First-principles data

Crystal  Space group  Case  Theory  Calculated max. energy gap near E<sub>F</sub> [eV]  Calculated highest occupied to lowest unoccupied eigenvalue gap [eV]
Cd3Hg4ZnTe8  Pm  neutral Te-on-Hg antisite (site 2 of 4), 32-atom cell  r2SCAN meta-GGA  0.420  0.420